| Formula | Symmetry | System | Method | V/N [Å^3/atom] |
|---|---|---|---|---|
| SnSi4C5 | R3m | +0.8% uniaxial strain along [0001] | DFT (PBE) | 11.7 |
| Li2TaNbO6 | R3 | - | DFT (PBE) | 10.9 |
| monoclinic Ti2Nb3VN6 | Cm, monoclinic | - | DFT (PBE) | 10.1 |
| orthorhombic Pb3HfTi2O9 | Cmmm, orthorhombic | - | DFT (PBEsol) | 12.8 |